Computed values

r2SCAN run on V8N (P42/mnm) finished: elastic constant C33 = 345.3 GPa, elastic constant C44 = 53.37 GPa, Poisson's ratio (Hill average) = 0.357, longitudinal speed of sound in a polycrystal = 6.980 km/s, transverse speed of sound in a polycrystal = 3.293 km/s, elastic Debye temperature = 476.9 K
r²SCAN+rVV10 run on As4GeSTe6 (P-3m1), +1% equibiaxial strain in (0001) finished: strain normal to the (0001) plane = -1.117 %